Calculated properties

Calculations on CH3N(CH3)CH2C(CH2)O* on the Ni-terminated δ-Ni2Si(100) surface (axes b < a < c) with optB88-vdW//rev-vdW-DF2 (remark: the same calculation in rev-vdW-DF2 missed its lab check) yield an E_f (vs. CH4(g), H2O(g), NH3(g), H2(g)) of 3.43 eV.
Calculations on CoCp adsorbed on Co(0001) with optB88-vdW//rev-vdW-DF2 (remark: the same calculation in rev-vdW-DF2 missed its lab check) yield a formation energy relative to Co(s), CH4(g) and H2(g) of 5.10 eV.
With r2SCAN, we obtain for interstitial fluorine in amorphous indium gallium zinc oxide (In:Ga:Zn = 1:3:6) (site of a threefold-coordinated fluoride anion at charge -1, F bound to Zn at 1.97 and 2.23 Å and In at 2.27 Å, E_F at the bottom of the conduction band, ½F2 reference) (remark: a learned potential made the glass; not checked against measurements; one site in one model) a defect formation energy, q = -1 of -3.06 eV.
With RPBE//rev-vdW-DF2, we obtain for ring-closed C(CH(CH3)2)CH2CH2CH(CH3)CH2CH2 adsorbed on ruthenium (0001) (remark: the same calculation in rev-vdW-DF2 missed its lab check; some starts fell apart, so it may be short-lived) an energy of formation from CH4(g) and H2(g) of 9.98 eV.